DFT results

compound & symmetry & case & method & DOS near E$_F$ (about ±0.4 eV) [states/eV per atom] & E$_{strained}$ − E$_{unstrained}$ [meV per atom] & shearing stress (τ) [GPa] \\
\hline
Zr2WReS8 & Pmm2 & +1.5% shear strain between [100] and [001] & vdW-DF3-opt2 & 0.434 & 0.570 & 0.635 \\